Calculated properties

We ran B2GP-PLYP-D3(BJ)//ωB97X-D3(BJ) on the gas-phase dissociative ionization e⁻ + Ru(cod) → Ru⁺ + cod + 2 e⁻ (cod: 1,5-cyclooctadiene) (remark: not checked against measurements; an atom's spin-orbit lowering may be too small) and found that its thermochemical threshold energy at 0 K is 10.58 eV.
We ran B2GP-PLYP-D3(BJ)//ωB97X-D3(BJ) on the gas-phase dissociative electron attachment e⁻ + Co(MeCp)H → Co(MeCp)⁻ + H (remark: not checked against measurements) and found that its thermochemical threshold energy at 0 K is 1.90 eV.
We ran B2GP-PLYP-D3(BJ)//ωB97X-D3(BJ) on the reaction SnH(NH2)(g) + e⁻ → Sn(NH2)⁺(g) + H⁻(g) + e⁻ (remark: not checked against measurements) and found that its thermochemical threshold energy at 0 K is 8.66 eV.
We ran CCSD(T)//ωB97X-D3(BJ) on the gas-phase reaction e + CH3CF3 → CF3CH2 + H⁺ + 2e (parent molecule: 1,1,1-trifluoroethane) and found that its thermochemical threshold energy at 0 K is 18.10 eV.
When the electron-impact fragmentation of BCl(PH3) gas into the anion BCl⁻ and the cation PH3⁺ is calculated with CCSD(T)//ωB97X-D3(BJ) (remark: not checked against measurements; a ground state's spin is unsure; the neutral has a lower form), the thermochemical threshold energy at 0 K is 9.94 eV.
When the gas-phase dissociative electron attachment e⁻ + MoCl3(NMe2) → MoCl3⁻ + NMe2 is calculated with r²SCAN-D4//ωB97X-D3(BJ) (remark: not checked against measurements), the thermochemical threshold energy at 0 K is 0.55 eV.
When dissociative electron attachment to gas-phase POI yielding PI⁻ + O is calculated with PBE0-D3(BJ)//ωB97X-D3(BJ) (remark: not checked against measurements), the thermochemical threshold energy at 0 K is 4.67 eV.
When the gas-phase dissociative electron attachment e⁻ + GeMeCl → GeCl + CH3⁻ is calculated with r²SCAN-D4//ωB97X-D3(BJ) (remark: not checked against measurements), the thermochemical threshold energy at 0 K is 2.65 eV.
We ran r²SCAN-D4//ωB97X-D3(BJ) on the gas-phase reaction e + CO(OH)2 → HOCO2⁺ + H + 2e with rearrangement of the fragment ion (parent molecule: carbonic acid) (remark: a structure keeps a stray imaginary mode) and found that its thermochemical threshold energy at 0 K is 15.99 eV.
We ran PBE0-D3(BJ)//ωB97X-D3(BJ) on the gas-phase dissociative ionization e⁻ + Ni(EtCp)H → NiH + EtCp⁺ + 2 e⁻ (remark: not checked against measurements; a ground state's spin is unsure) and found that its thermochemical threshold energy at 0 K is 10.58 eV.
When dissociative electron attachment to gas-phase SiH3(CF3) yielding SiH2(CF3)⁻ + H is calculated with r²SCAN-D4//ωB97X-D3(BJ) (remark: not checked against measurements), the thermochemical threshold energy at 0 K is 1.69 eV.
We ran B2GP-PLYP-D3(BJ)//ωB97X-D3(BJ) on the electron-induced dipolar dissociation of gaseous HCN into CH⁻ and N⁺ (parent molecule: hydrogen cyanide) (remark: not checked against measurements) and found that its thermochemical threshold energy at 0 K is 22.92 eV.
We ran B2GP-PLYP-D3(BJ)//ωB97X-D3(BJ) on the gas-phase dissociative ionization e⁻ + Si(NMe2)(OEt) → Si(OEt)⁺ + NMe2 + 2 e⁻ (remark: not checked against measurements) and found that its thermochemical threshold energy at 0 K is 9.98 eV.
When the gas-phase ion-pair formation e⁻ + HNsBu2 → CH3CH2CH(CH3)NH⁺ (rearranged) + CH3CHCH2CH3⁻ + e⁻ (parent molecule: di-sec-butylamine) is calculated with PBE0-D3(BJ)//ωB97X-D3(BJ) (remark: not checked against measurements), the thermochemical threshold energy at 0 K is 8.27 eV.
We ran ωB97M-V//ωB97X-D3(BJ) on the electron-attachment-induced cleavage of vapor-phase C2F5CN into neutral CF3CFCN and the atomic fluorine anion (parent molecule: pentafluoropropionitrile) (remark: not checked against measurements) and found that its thermochemical threshold energy at 0 K is 1.20 eV.
We ran PBE0-D3(BJ)//ωB97X-D3(BJ) on the gas-phase EI fragmentation AsCl2 + e⁻ → [AsCl]⁺ + Cl + 2e⁻ (remark: not checked against measurements) and found that its thermochemical threshold energy at 0 K is 12.20 eV.